First-principles data

With HSE06@PBE, we obtain for a 2D form of SnSe<sub>2</sub> (tin diselenide) (+1.2% in-plane uniaxial strain perpendicular to the shortest lattice vector) an EA of 5.16 eV.
With PBE+D3, we obtain for a 2D form of Ge<sub>2</sub>CO<sub>2</sub> (-1.5% in-plane biaxial strain) an EA of 6.09 eV.
With GGA-PBEsol, we obtain for a 2D form of GeSe (germanium selenide) (+2% in-plane biaxial strain) an EA of 3.57 eV.
Calculations on a 2D form of Sb<sub>2</sub>SeTe<sub>2</sub> (+4.8% in-plane biaxial strain) with r2SCAN meta-GGA yield an EA of 5.07 eV.
Calculations on a sheet of Zn3CoBr8 with revTPSS yield an EA of 5.40 eV.
Calculations on a 2D form of BiSb<sub>3</sub>S<sub>6</sub> with PW91 yield an EA of 5.07 eV.
With GGA-PBE, we obtain for a 2D form of SnGeSb<sub>4</sub>S<sub>8</sub> (remark: doubtful) an EA of 5.96 eV.
Calculations on a 2D form of Sb<sub>2</sub>S<sub>3</sub> (antimony trisulfide) (+2.25% in-plane biaxial strain) with GGA-PBE yield an EA of 4.43 eV.